* gas-phase reaction Sc(Me-amd)Cp2 → Sc(CH3NC(CH2)NCH3)Cp + CpH, Me-amd: N,N'-dimethylacetamidinate: RPBE//PBE0-D3(BJ) (remark: the same calculation in ωB97M-V missed its lab check on main-group barriers; the saddle lies below the separated products) enthalpy of activation at 298 K for a single step 202.1 kJ/mol
* m-zirconium oxide, substitutional Pb on the Zr site, in the q = -2 charge state: r2SCAN (remark: such values missed their lab check) initial-state O 1s core-level binding energy shift relative to the pristine crystal for an atom 3.6 Å from the defect center -0.36 eV, initial-state O 1s core-level binding energy shift relative to the pristine crystal for an atom 4.6 Å from the defect center -0.58 eV